Computed values

Q: What does r²SCAN give for monoclinic NaYPO$_{4}$F (C2/m, #12)?
A: The atomic volume is 12.0 Å3/atom.

Task: estimate the r2SCAN+U result for NiTeO4 (P21/c).
Answer: atomic volume 11.0 Å3/atom

Q: What does r²SCAN give for AgCu2MnS4 (I-42m)?
A: The atomic volume is 19.0 Å3/atom.

Task: estimate the r²SCAN result for trigonal Mg$_{2}$SrP$_{2}$ (P-3m1, #164).
Answer: atomic volume 23.2 Å3/atom